Relaxed structures from a DFT study of Fe on Ga's site at the As core of the Lomer edge dislocation in GaAs (F-43m)

They can include metastable forms and reference structures, such as a clean host or a free molecule. Learned potentials proposed many of the starting structures, and made any amorphous part.

The defect in the dipole's cell (As280FeGa279, charge -1, net moment 4 μB), relaxed in r2SCAN:
560
Lattice="19.9079 -20.1493 -2.0116 19.9108 20.1493 1.9971 0 0 16.0337" pbc="T T T"
Ga 19.953 -18.001 -0.007
As 22.047 -16.563 -0.008
As 18.079 -16.506 -0.007
Ga 24.436 -12.281 -0.009
Ga 20.444 -12.247 -0.008
Ga 16.546 -12.143 -0.006
Ga 12.631 -11.981 -0.005
As 26.513 -10.883 -0.009
As 18.533 -10.754 -0.006
As 22.456 -10.81 -0.009
As 10.615 -10.676 -0.004
As 14.638 -10.68 -0.006
Ga 8.632 -6.676 -0.003
Ga 12.598 -6.676 -0.005
Ga 16.499 -6.564 -0.006
Ga 20.372 -6.474 -0.008
Ga 24.393 -6.46 -0.008
Ga 28.509 -6.365 -0.016
Ga 32.54 -6.365 -0.018
As 10.615 -5.364 -0.004
As 6.727 -5.225 -0.003
As 14.504 -5.225 -0.005
As 18.356 -5.038 -0.007
As 22.322 -5.027 -0.007
As 26.37 -4.974 -0.002
As 34.68 -4.974 -0.004
Ga 9.399 -1.239 -0.004
Ga 11.833 -1.239 -0.004
Ga 5.554 -0.822 -0.001
Ga 15.676 -0.821 -0.006
Ga 1.543 -0.741 0
Ga 19.689 -0.741 -0.007
Ga 23.724 -0.696 -0.007
Ga 37.327 -0.696 -0.012
Ga 27.789 -0.63 0.017
Ga 33.261 -0.629 0.014
As 30.525 -4.844 0.067
As 19.559 -19.402 1.997
Ga 18.295 -15.093 1.997
Ga 22.261 -15.14 1.996
As 20.332 -13.67 1.997
As 24.349 -13.736 1.995
As 16.476 -13.52 1.998
Ga 18.533 -9.36 1.998
Ga 22.462 -9.362 1.995
Ga 26.511 -9.386 1.994
Ga 30.525 -9.393 1.993
Ga 10.615 -9.334 2
Ga 14.627 -9.334 1.999
As 8.606 -8.018 2.001
As 12.624 -8.018 1.999
As 16.579 -7.934 1.999
As 20.473 -7.899 1.997
As 24.469 -7.926 1.995
As 28.514 -7.872 1.993
Ga 10.616 -4.03 2
Ga 6.845 -3.864 2.001
Ga 14.387 -3.864 1.999
Ga 18.159 -3.624 1.997
Ga 22.128 -3.593 1.996
Ga 26.231 -3.494 1.994
Ga 34.82 -3.495 1.992
Fe 30.528 -3.252 1.997
As 8.792 -2.513 2
As 12.439 -2.514 2.001
As 5.122 -2.214 2.003
As 16.109 -2.214 1.998
As 20.044 -2.147 1.997
As 24.05 -2.117 1.995
As 37 -2.117 1.99
As 28.223 -2.019 1.994
As 32.829 -2.018 1.993
Ga 8.185 1.911 2.002
Ga 13.047 1.911 1.999
Ga 4.057 2.1 2.004
Ga 17.176 2.1 1.997
Ga 21.187 2.147 1.996
Ga 25.12 2.21 1.995
Ga 35.932 2.211 1.99
Ga 28.795 2.671 1.994
Ga 32.257 2.672 1.993
As 10.616 3.107 2.001
As 6.243 3.468 2.002
As 14.989 3.468 1.999
As 19.093 3.586 1.998
As 23.062 3.642 1.996
As 26.772 3.928 1.994
As 34.28 3.929 1.992
As 30.526 4.273 1.993
Ga 8.603 7.722 2.001
Ga 12.631 7.721 2
Ga 16.705 7.868 1.999
Ga 20.698 7.902 1.997
Ga 24.595 8.006 1.995
Ga 28.511 8.167 1.994
As 10.617 9.244 2.001
As 14.628 9.266 2
As 18.685 9.338 1.999
As 22.609 9.395 1.996
As 26.503 9.469 1.995
Ga 24.643 13.585 1.995
Ga 16.75 13.689 2.001
Ga 20.769 13.675 1.997
As 18.82 15.122 1.999
As 22.785 15.111 1.997
As 30.526 -4.846 3.923
Ga 19.952 -18.003 4.001
As 22.046 -16.564 4
As 18.078 -16.507 4.003
Ga 24.436 -12.281 3.999
Ga 20.444 -12.247 4.001
Ga 16.546 -12.143 4.003
Ga 12.631 -11.981 4.003
As 26.513 -10.883 3.997
As 18.533 -10.754 4.002
As 22.456 -10.81 3.999
As 10.615 -10.676 4.004
As 14.638 -10.68 4.003
Ga 8.632 -6.676 4.005
Ga 12.598 -6.676 4.003
Ga 16.499 -6.564 4.003
Ga 20.372 -6.474 4
Ga 24.393 -6.46 3.997
Ga 28.508 -6.365 4.002
Ga 32.543 -6.367 4.001
As 10.615 -5.364 4.004
As 6.727 -5.225 4.005
As 14.504 -5.225 4.003
As 18.356 -5.038 4.001
As 22.322 -5.027 3.999
As 26.37 -4.974 3.99
As 34.68 -4.974 3.988
Ga 9.399 -1.239 4.004
Ga 11.833 -1.239 4.005
Ga 5.555 -0.822 4.007
Ga 15.676 -0.821 4.002
Ga 1.543 -0.741 4.008
Ga 19.689 -0.741 4.001
Ga 23.724 -0.697 3.997
Ga 37.327 -0.696 3.992
Ga 27.788 -0.629 3.97
Ga 33.263 -0.628 3.969
As 7.752 0.529 4.006
As 13.479 0.529 4.003
As 3.68 0.696 4.008
As 17.551 0.696 4.001
As 21.58 0.747 4
As 25.609 0.829 4.003
As 35.443 0.83 3.997
As 29.279 1.33 3.997
As 31.773 1.331 3.995
Ga 10.616 4.635 4.005
Ga 6.405 4.912 4.006
Ga 14.828 4.912 4.003
Ga 18.88 5.009 4.002
Ga 22.846 5.055 4.001
Ga 26.679 5.301 3.998
Ga 34.373 5.302 3.995
Ga 30.526 5.572 3.996
As 8.582 6.215 4.005
As 12.65 6.214 4.004
As 16.792 6.413 4.003
As 20.809 6.479 4.002
As 24.665 6.629 3.999
As 28.516 6.834 3.998
As 32.536 6.834 3.997
Ga 14.631 10.762 4.003
Ga 18.68 10.786 4.002
Ga 22.609 10.789 4
Ga 26.514 10.814 3.999
As 16.673 12.222 4.003
As 20.668 12.249 4.001
As 24.563 12.215 3.999
As 12.628 12.278 4.003
Ga 22.983 16.525 4.001
Ga 19.014 16.556 4.002
As 21.098 18.002 4.001
As 19.553 -19.404 6.005
Ga 18.294 -15.094 6.007
Ga 22.26 -15.14 6.005
As 20.331 -13.671 6.005
As 24.348 -13.737 6.003
As 16.476 -13.52 6.007
Ga 18.532 -9.36 6.006
Ga 22.46 -9.363 6.003
Ga 26.506 -9.393 6.003
Ga 10.615 -9.333 6.008
Ga 14.627 -9.334 6.007
As 8.606 -8.018 6.01
As 12.624 -8.018 6.008
As 16.579 -7.934 6.007
As 20.472 -7.899 6.005
As 24.468 -7.927 6.001
As 28.51 -7.881 5.999
Ga 10.616 -4.031 6.008
Ga 6.845 -3.864 6.009
Ga 14.387 -3.864 6.008
Ga 18.162 -3.624 6.005
Ga 22.134 -3.595 6.002
Ga 26.23 -3.522 5.993
Ga 34.821 -3.522 5.991
Ga 30.525 -3.402 5.953
As 8.791 -2.513 6.008
As 12.44 -2.514 6.009
As 5.121 -2.215 6.011
As 16.11 -2.214 6.006
As 20.049 -2.148 6.005
As 24.061 -2.117 6.001
As 36.989 -2.117 5.996
As 28.224 -2.023 5.986
As 32.827 -2.024 5.985
Ga 8.184 1.91 6.01
Ga 13.048 1.911 6.007
Ga 4.056 2.099 6.012
Ga 17.177 2.099 6.006
Ga 21.189 2.146 6.005
Ga 25.122 2.208 6.006
Ga 35.93 2.209 6
Ga 28.794 2.674 5.994
Ga 32.259 2.674 5.993
As 10.616 3.107 6.009
As 6.242 3.468 6.01
As 14.99 3.468 6.007
As 19.094 3.585 6.006
As 23.063 3.641 6.007
As 26.771 3.929 6.003
As 34.281 3.93 6
As 30.526 4.273 6.001
Ga 8.603 7.722 6.01
Ga 12.631 7.721 6.009
Ga 16.705 7.868 6.007
Ga 20.698 7.902 6.006
Ga 24.595 8.006 6.004
Ga 28.511 8.167 6.002
As 10.617 9.244 6.008
As 14.629 9.266 6.007
As 18.685 9.338 6.006
As 22.609 9.395 6.004
As 26.503 9.468 6.003
Ga 24.643 13.585 6.003
Ga 16.75 13.689 6.005
Ga 20.769 13.675 6.005
As 18.82 15.122 6.005
As 22.785 15.111 6.004
Ga 19.949 -18.004 8.009
As 22.044 -16.565 8.008
As 18.073 -16.512 8.009
Ga 24.434 -12.283 8.008
Ga 20.444 -12.247 8.009
Ga 16.545 -12.143 8.011
Ga 12.63 -11.981 8.012
As 26.511 -10.886 8.007
As 18.532 -10.754 8.01
As 22.456 -10.81 8.007
As 10.615 -10.675 8.013
As 14.638 -10.68 8.011
Ga 8.632 -6.676 8.014
Ga 12.598 -6.676 8.012
Ga 16.499 -6.564 8.011
Ga 20.372 -6.475 8.009
Ga 24.385 -6.467 8.006
Ga 28.474 -6.383 8.002
Ga 32.577 -6.384 8
As 10.615 -5.363 8.013
As 6.727 -5.225 8.014
As 14.504 -5.225 8.012
As 18.356 -5.038 8.009
As 22.321 -5.027 8.008
As 26.361 -4.975 8.003
As 34.689 -4.975 8.001
As 30.525 -4.857 7.997
Ga 9.399 -1.239 8.013
Ga 11.833 -1.239 8.013
Ga 5.553 -0.822 8.015
Ga 15.678 -0.822 8.01
Ga 1.538 -0.743 8.016
Ga 19.693 -0.742 8.009
Ga 23.732 -0.701 8.006
Ga 37.319 -0.7 8.001
Ga 27.825 -0.633 7.996
Ga 33.226 -0.633 7.993
As 7.75 0.529 8.014
As 13.48 0.529 8.011
As 3.677 0.695 8.016
As 17.554 0.695 8.009
As 21.587 0.745 8.008
As 25.625 0.817 8.007
As 35.427 0.818 8.001
As 29.282 1.34 8.003
As 31.77 1.34 8.003
Ga 10.616 4.634 8.013
Ga 6.404 4.911 8.015
Ga 14.829 4.911 8.011
Ga 18.882 5.009 8.01
Ga 22.848 5.054 8.011
Ga 26.68 5.301 8.006
Ga 34.372 5.302 8.004
Ga 30.526 5.572 8.005
As 8.582 6.214 8.013
As 12.651 6.213 8.012
As 16.793 6.412 8.011
As 20.811 6.478 8.01
As 24.665 6.628 8.008
As 28.517 6.834 8.007
As 32.535 6.835 8.005
Ga 10.617 10.748 8.014
Ga 14.637 10.755 8.013
Ga 18.682 10.786 8.01
Ga 22.609 10.789 8.008
Ga 26.514 10.814 8.007
As 16.674 12.222 8.009
As 20.669 12.249 8.009
As 24.563 12.215 8.008
As 12.632 12.268 8.01
Ga 22.98 16.524 8.009
Ga 19.008 16.555 8.008
As 21.093 18.002 8.009
As 19.553 -19.404 10.014
Ga 18.294 -15.094 10.012
Ga 22.259 -15.141 10.012
As 20.331 -13.671 10.012
As 24.347 -13.738 10.011
As 16.476 -13.52 10.015
Ga 18.532 -9.36 10.014
Ga 22.459 -9.365 10.012
Ga 26.504 -9.394 10.011
Ga 10.615 -9.333 10.017
Ga 14.627 -9.334 10.015
As 8.606 -8.018 10.018
As 12.624 -8.018 10.016
As 16.579 -7.934 10.015
As 20.472 -7.899 10.013
As 24.467 -7.928 10.011
As 28.512 -7.877 10.01
Ga 10.615 -4.031 10.017
Ga 6.844 -3.864 10.018
Ga 14.388 -3.863 10.016
Ga 18.163 -3.625 10.014
Ga 22.135 -3.596 10.013
Ga 26.228 -3.525 10.011
Ga 34.823 -3.525 10.009
Ga 30.526 -3.372 10.009
As 8.791 -2.513 10.017
As 12.44 -2.514 10.017
As 5.12 -2.215 10.019
As 16.111 -2.214 10.015
As 20.05 -2.148 10.014
As 24.063 -2.118 10.012
As 36.988 -2.118 10.007
As 28.226 -2.025 10.011
As 32.825 -2.025 10.009
Ga 8.183 1.91 10.019
Ga 13.049 1.91 10.015
Ga 4.054 2.098 10.02
Ga 17.179 2.098 10.014
Ga 21.192 2.145 10.013
Ga 25.13 2.201 10.013
Ga 35.922 2.202 10.007
Ga 28.793 2.674 10.011
Ga 32.259 2.674 10.01
As 10.616 3.106 10.017
As 6.24 3.467 10.018
As 14.991 3.466 10.015
As 19.097 3.584 10.014
As 23.068 3.636 10.013
As 26.771 3.929 10.011
As 34.281 3.93 10.009
As 30.526 4.272 10.01
Ga 8.601 7.718 10.018
Ga 12.632 7.718 10.017
Ga 16.707 7.865 10.016
Ga 20.698 7.902 10.014
Ga 24.596 8.006 10.012
Ga 28.511 8.168 10.011
As 10.617 9.24 10.017
As 14.63 9.263 10.016
As 18.685 9.338 10.014
As 22.609 9.395 10.012
As 26.503 9.469 10.012
Ga 24.643 13.585 10.012
Ga 16.758 13.681 10.014
Ga 20.77 13.674 10.014
As 18.821 15.122 10.013
As 22.785 15.111 10.013
Ga 19.952 -18.003 12.018
As 22.046 -16.564 12.017
As 18.078 -16.508 12.016
Ga 24.434 -12.283 12.015
Ga 20.443 -12.247 12.017
Ga 16.546 -12.143 12.019
Ga 12.631 -11.981 12.02
As 26.511 -10.886 12.015
As 18.532 -10.754 12.019
As 22.456 -10.811 12.016
As 10.615 -10.676 12.021
As 14.638 -10.68 12.019
Ga 8.632 -6.676 12.022
Ga 12.598 -6.676 12.02
Ga 16.499 -6.564 12.019
Ga 20.372 -6.475 12.017
Ga 24.385 -6.467 12.017
Ga 28.474 -6.384 12.019
Ga 32.577 -6.384 12.018
As 10.615 -5.364 12.021
As 6.727 -5.225 12.022
As 14.504 -5.225 12.02
As 18.356 -5.038 12.018
As 22.321 -5.027 12.018
As 26.361 -4.975 12.019
As 34.689 -4.975 12.017
As 30.525 -4.857 12.021
Ga 9.399 -1.239 12.021
Ga 11.833 -1.239 12.021
Ga 5.552 -0.822 12.024
Ga 15.678 -0.822 12.019
Ga 1.538 -0.743 12.025
Ga 19.693 -0.742 12.018
Ga 23.732 -0.701 12.019
Ga 37.319 -0.7 12.014
Ga 27.826 -0.634 12.027
Ga 33.226 -0.633 12.024
As 7.75 0.528 12.023
As 13.481 0.529 12.02
As 3.677 0.695 12.025
As 17.554 0.695 12.018
As 21.587 0.745 12.018
As 25.625 0.817 12.019
As 35.427 0.818 12.013
As 29.282 1.339 12.017
As 31.77 1.34 12.017
Ga 10.616 4.633 12.021
Ga 6.404 4.91 12.023
Ga 14.829 4.909 12.02
Ga 18.882 5.008 12.018
Ga 22.847 5.054 12.016
Ga 26.68 5.301 12.016
Ga 34.371 5.302 12.014
Ga 30.526 5.571 12.015
As 8.582 6.212 12.022
As 12.651 6.211 12.021
As 16.794 6.41 12.019
As 20.811 6.478 12.017
As 24.665 6.628 12.016
As 28.517 6.834 12.015
As 32.535 6.834 12.013
Ga 10.617 10.746 12.021
Ga 14.638 10.755 12.02
Ga 18.683 10.784 12.019
Ga 22.609 10.789 12.017
Ga 26.514 10.814 12.016
As 16.675 12.221 12.02
As 20.669 12.25 12.018
As 24.563 12.215 12.016
As 12.629 12.272 12.02
Ga 22.979 16.524 12.017
Ga 19.007 16.553 12.019
As 21.091 18.001 12.018
As 19.559 -19.402 14.022
Ga 18.295 -15.093 14.022
Ga 22.261 -15.14 14.021
As 20.332 -13.67 14.021
As 24.348 -13.736 14.02
As 16.476 -13.52 14.024
Ga 18.532 -9.36 14.023
Ga 22.46 -9.363 14.021
Ga 26.506 -9.393 14.018
Ga 30.525 -9.401 14.016
Ga 10.615 -9.334 14.025
Ga 14.627 -9.334 14.024
As 8.606 -8.018 14.026
As 12.624 -8.018 14.024
As 16.579 -7.934 14.024
As 20.472 -7.899 14.022
As 24.468 -7.927 14.022
As 28.51 -7.881 14.022
Ga 10.616 -4.031 14.026
Ga 6.844 -3.864 14.026
Ga 14.387 -3.864 14.025
Ga 18.162 -3.625 14.023
Ga 22.134 -3.595 14.023
Ga 26.23 -3.521 14.029
Ga 34.821 -3.521 14.027
As 8.791 -2.513 14.025
As 12.44 -2.514 14.026
As 5.121 -2.215 14.028
As 16.11 -2.214 14.023
As 20.049 -2.148 14.023
As 24.06 -2.117 14.024
As 36.99 -2.117 14.018
As 28.225 -2.025 14.035
As 32.826 -2.025 14.033
Ga 8.184 1.91 14.027
Ga 13.048 1.91 14.024
Ga 4.055 2.099 14.029
Ga 17.177 2.099 14.022
Ga 21.189 2.146 14.021
Ga 25.122 2.208 14.02
Ga 35.93 2.208 14.015
Ga 28.793 2.673 14.027
Ga 32.259 2.674 14.026
As 10.615 3.106 14.026
As 6.241 3.467 14.027
As 14.99 3.467 14.024
As 19.095 3.585 14.023
As 23.063 3.641 14.02
As 26.77 3.929 14.02
As 34.281 3.93 14.017
As 30.526 4.273 14.019
Ga 8.601 7.718 14.025
Ga 12.632 7.718 14.024
Ga 16.707 7.865 14.023
Ga 20.699 7.901 14.022
Ga 24.595 8.005 14.02
Ga 28.511 8.167 14.019
As 10.617 9.24 14.025
As 14.63 9.263 14.024
As 18.685 9.338 14.024
As 22.609 9.395 14.021
As 26.503 9.468 14.02
Ga 24.643 13.585 14.02
Ga 16.758 13.682 14.025
Ga 20.77 13.674 14.023
As 18.821 15.122 14.024
As 22.785 15.111 14.022
Ga 30.526 -3.407 14.066
As 7.752 0.529 16.031
As 13.479 0.529 16.028
As 3.68 0.696 16.033
As 17.551 0.696 16.026
As 21.58 0.747 16.026
As 25.609 0.829 16.023
As 35.442 0.829 16.017
As 29.279 1.33 16.025
As 31.773 1.331 16.024
Ga 10.616 4.634 16.029
Ga 6.405 4.911 16.031
Ga 14.828 4.911 16.028
Ga 18.88 5.009 16.027
Ga 22.846 5.055 16.025
Ga 26.68 5.301 16.025
Ga 34.372 5.302 16.022
Ga 30.526 5.572 16.023
As 8.582 6.214 16.03
As 12.65 6.213 16.029
As 16.792 6.412 16.028
As 20.809 6.479 16.026
As 24.665 6.629 16.024
As 28.516 6.834 16.023
As 32.535 6.834 16.022
Ga 14.637 10.755 16.028
Ga 18.682 10.785 16.028
Ga 22.609 10.789 16.025
Ga 26.514 10.814 16.024
As 16.674 12.222 16.031
As 20.669 12.249 16.026
As 24.563 12.215 16.024
As 12.632 12.268 16.032
Ga 22.98 16.524 16.026
Ga 19.008 16.555 16.029
As 21.093 18.002 16.027
